| Formula | Case | Theory | Remark | EB(N 1s) (adsorbate-free surface E_vac = 0, calibrated to one experimental line) [eV] | N 1s binding energy shift relative to the substrate peak [eV] | ΔBE_initial(N 1s) vs. substrate peak [eV] | N 1s core-level shift from the substrate line (final-state part only) [eV] |
|---|---|---|---|---|---|---|---|
| amorphous Si3N4 with 4.3 NH2 and 4.3 NH per nm² | surface N atom (bonded to 2 H and Si, and to B of the adsorbate; 0.9 Å below the adsorbate-free surface's top heavy atom) beside intact adsorbed BF3, coverage 0.86 per nm² | r²SCAN ΔSCF on r²SCAN+rVV10 geometries | its lab check passed, but had no case like this; one small patch, and a learned potential made the glass; the surface is metastable, as it has a lower form | 404.10 | 3.08 | 2.15 | 0.93 |